HfSc2SrO6 [Imm2] by HSEsol → computed smallest direct gap 5.544 eV